First-principles data

With r2SCAN+U, we obtain for orthorhombic MnKRbO4 (Pnma, No. 62) an electron effective mass m* of 4.30 mₑ.
With r2SCAN, we obtain for orthorhombic GaZn6Au5 (Cmmm, No. 65) a width of the hyperbolic frequency range of 0.00 eV and an avg. Im ε_inter for λ from 800 to 2500 nm of 54.
With r2SCAN, we obtain for tetragonal PtMn7N2 (P4/mmm, No. 123) a 3d-projected local density of states at the Fermi level per eV per manganese atom of 0.53, a 5d-projected local density of states at the Fermi level per eV per platinum atom of 0.33 and a 2p-projected local density of states at the Fermi level per eV per nitrogen atom of 0.061.
Calculations on monoclinic Co2Cu6Sr5Ba3O24 (Cm, No. 8) with r2SCAN yield an electron occupation of the 5p subshell per barium atom of 5.9, an EF-referenced center of mass of the occupied Ba 5p partial DOS of -9.91 eV, an electron occupation of the 3d subshell per copper atom of 8.9, an EF-referenced center of mass of the occupied Cu 3d partial DOS of -3.32 eV, an electron occupation of the 3d subshell per cobalt atom of 6.8 and an EF-referenced center of mass of the occupied Co 3d partial DOS of -4.49 eV.
With r2SCAN, we obtain for monoclinic TaZrC (C2/m, No. 12) (remark: elastically unstable) an elastic constant C11 of 335 GPa, an elastic constant C12 of 113 GPa, an elastic constant C13 of 118 GPa, an elastic constant C22 of 401 GPa, an elastic constant C23 of 48.0 GPa and an elastic constant C33 of 371 GPa.
Calculations on orthorhombic Al3RhY4 (Pmm2, No. 25) with r2SCAN yield an E_f of -0.55 eV per atom.
With HSE06, we obtain for tetragonal WMnO4 (I-4m2, No. 119) a calculated band-gap energy of 0.40 eV.
Calculations on orthorhombic SnIn2Pt2RhY3 (Amm2, No. 38) with r2SCAN yield a density of states at the Fermi level with spin-orbit coupling of 0.57 per eV per atom.
Calculations on SrMg2Cu2Ge2 (R-3m) with r2SCAN yield a volume per atom of 19.6 Å³/atom.
With r2SCAN+rVV10, we obtain for monoclinic InPt5Ba12 (C2/m, No. 12) a principal component of the electric field gradient at the indium site of 0.88 ×10²¹ V/m², an EFG asymmetry parameter η at the In site of 0.65, an absolute value of the nuclear quadrupole coupling constant of indium of 16.4 MHz and a frequency of the uppermost In NQR line of 2.64 MHz.
Calculations on triclinic Nb4MgO10 (P1, No. 1) with r2SCAN yield a bulk modulus divided by modulus of rigidity of 2.02, a longitudinal wave velocity of 7.17 km s⁻¹, a S-wave velocity VS of 3.91 km s⁻¹, an average acoustic velocity of 4.36 km s⁻¹, a Debye temperature θD of 570 K and a minimum lattice thermal conductivity of 1.6 W m-1 K-1.
Calculations on cubic Ba2LuCmO6 (Fm-3m, No. 225) with r2SCAN yield a 5d-projected local density of states at the Fermi level per eV per barium atom of 0.003, a 5d-projected local density of states at the Fermi level per eV per lutetium atom of 0.10, a 4f-projected local density of states at the Fermi level per eV per lutetium atom of 0.036, a Fermi-level density of states projected onto Cm 6d orbitals (eV⁻¹ per Cm atom) of 0.007, a Fermi-level density of states projected onto Cm 5f orbitals (eV⁻¹ per Cm atom) of 1.40 and a 2p-projected local density of states at the Fermi level per eV per oxygen atom of 0.23.